Computed values

Formula  Case  Method  Remark  Result
pristine GaN(10$\bar{1}$0)  surface Ga atom (bonded to 3 N, and to Cl of the adsorbate; 0.2 Å below the adsorbate-free surface's top heavy atom; one of 2 alike) beside reacted SiCl4 (split into Cl3Si (on Ga and N) and Cl (on Ga)), θ = 1.01 nm⁻²  HSE06 ΔSCF on r2SCAN+rVV10 geometries  its lab check passed, but had no case like this; its calibration, in a metal, may not carry over; other products may be lower  core-level Ga 2p3/2 binding energy (from the vacuum level of the adsorbate-free surface, calibrated to one measured line) 1121.98 eV
reaction SiH2I2* → SiH2I* + I* on Si-terminated IrSi(011) (axes b < a < c) precovered with 2.5 CH2CHCH2 per nm²  A = 1.57 nm²  r2SCAN+rVV10//rev-vdW-DF2  the same calculation in rev-vdW-DF2 missed its lab check on clean surfaces' barriers; any barrier to entering the layer is left out; the saddle is mainly another motion than the bond's breaking  energy of the transition state relative to the gas-phase reactant 0.36 eV
SiO$_{2}$/Al$_{0.25}$Ga$_{0.75}$N (polar faces)  N atom (bonded to 1 Al at 1.81 Å and 3 Ga at 1.92 to 2.02 Å; 2.0 Å from the defect's centre; 1.5 Å into the Al0.25Ga0.75N from the interface at the metal face (0001) of Al0.25Ga0.75N) at a Ga dangling bond (backed by three N) (charge 0; spin moment 1 μB; 0.5 Å into the Al0.25Ga0.75N from the interface at the metal face (0001) of Al0.25Ga0.75N) in a stack  r2SCAN ΔSCF on HSE06 geometries  atoms' shifts narrowly missed their lab check; one small model of the interface; the mean of any spin-split line  core-level N 1s binding-energy shift (relative to the mean line inside the Al0.25Ga0.75N without the defect) -0.33 eV
dissociation of adsorbed SiHI$_{2}$ into adsorbed SiI$_{2}$ and H on the F-covered, Si-terminated Mo$_{3}$Si(110) surface (14.8 F nm⁻²)  A = 1.35 nm²  harmonic transition-state theory on rev-vdW-DF2  this method missed its lab check on clean surfaces' barriers; the surface itself rearranges; the layer rearranges into a lower form than its reference; the layer has a lower arrangement that the search missed; the layer rearranges into a higher form than its reference, and a lower one may exist; may include a further rebuilding of the surface  log10 of the backward rate constant in s⁻¹ (300 °C, per site at unit coverages) 5.1